{"compound": "WF₆ adsorbed on AlN(101̄0) whose surface Al and N atoms each bind a single F and a single H, respectively", "system": "non-dissociative adsorption, θ = 1.08 nm⁻²", "method": "r2SCAN+rVV10", "shortest nonbonded W···H distance between adsorbate W and surface H [Å]": 3.29, "largest W-F bond length change upon adsorption [Å]": 0.020}